First-principles data

We ran r2SCAN with spin–orbit coupling on electrons in Pb3Mg3(TeO6)(PO4)2 (space group P321) and found that its Seebeck coefficient at 300 K (doping 1e+18 per cm³) is -428 μV/K, its Seebeck coefficient at 300 K (doping 1e+19 per cm³) is -235 μV/K, its Seebeck coefficient at 300 K (doping 1e+20 per cm³) is -81 μV/K and its Seebeck coefficient at 300 K (doping 1e+21 per cm³) is -16 μV/K.

When positive charge carriers (holes) in strontium arsenide (Sr3As2) (space group No. 62) is calculated with r2SCAN with spin–orbit coupling (remark: The undoped crystal's own electrons and holes change the coefficient by 10 μV/K or more up to 10¹⁸ per cm³ at 900 K, and the second set's often at heavier doping and lower temperature too. Those values hang on the gap, and on giving electrons and holes the same relaxation time. r2SCAN usually makes a gap too narrow. HSE06 gives these bands a gap of 1.38 eV), the Seebeck coefficient at 300 K (doping 1e+18 per cm³) is 494 μV/K, the Seebeck coefficient at 300 K (doping 1e+19 per cm³) is 301 μV/K, the Seebeck coefficient at 300 K (doping 1e+20 per cm³) is 143 μV/K and the Seebeck coefficient at 300 K (doping 1e+21 per cm³) is 52 μV/K.